Computed values

AlGaF6 (R-3)
functional: rVV10
enthalpy of mixing ΔH_mix from the R-3c end members GaF3 and AlF3: 5.951 meV atom⁻¹